Calculated properties

Calculations on zinc substituting for gallium next to indium substituting for gallium in wurtzite gallium nitride (P6$_{3}$mc, No. 186) (charge -1, atom: In with 4 N at 2.08 to 2.12 Å, part of the defect) with DFT-r2SCAN yield a Bader charge of In (ground state) of 1.54 e. With rev-vdW-DF2, we obtain for the band of the N-C stretch of CH3 bonded to N (mixed with the C-C stretch of CH3 bonded to C; the lower in wavenumber of 2 such; one mode per cell) at the reacting site before the step (O)2Hf(NEtMe)2* + H2O → (O)2Hf(NEtMe)(OH)* + HNEtMe (earlier: Hf(NEtMe)4 binds at O-H and loses NEtMe as HNEtMe, then the grafted group loses NEtMe as HNEtMe to another O-H) on amorphous SiO2 with 4.1 OH per nm² (1.5 nm² cell) (remark: one small patch, and a learned potential made the glass) a mean length of the stretching bonds of 1.460 Å. With LAK on r2SCAN geometries, we obtain for GaP (F-43m) at a substitutional Cd doping level of 3.9×10²⁰ cm⁻³ (Ga-site dopant fraction x = 1.56%) (without spin-orbit coupling, periodic arrangement of neutral dopant atoms, undoped bulk r2SCAN cell dimensions) (remark: not checked against measurements) a number of free holes per dopant of 1. With HSE06+D3(BJ), we obtain for an O dangling bond (backed by one Si) with added H near the interface of amorphous SiO2 on monolayer MoS2 (distance from interface 1 into the amorphous SiO$_{2}$: 0.5 Å) (remark: one site in one model; a lower structure may be missing; this method missed its lab check) a binding energy (positive if bound) relative to a free H atom (Fermi level at mid-gap of monolayer MoS2) of 4.89 eV and a binding energy (positive if bound) relative to a free H atom (Fermi level at the CBM of monolayer MoS2) of 3.83 eV.